DFT results

Calculations on a surface Ti atom (bonded to 5 O, and to C of the adsorbate; 0.4 Å below the adsorbate-free surface's top heavy atom; one of 2 alike) beside the adsorbed product of the step AlMe2* → AlMe* + Me* (earlier: AlMe3 monomer dissociates at its bond to Me) on bare anatase TiO2(101) (coverage 0.86 per nm²) with r²SCAN+rVV10 (remark: the product may have lower forms) yield a min. Ti-O bond distance of 1.82 Å, a distance from Ti to its farthest bonded O neighbor of 2.26 Å and a Ti–C bond length to the adsorbate of 2.07 Å.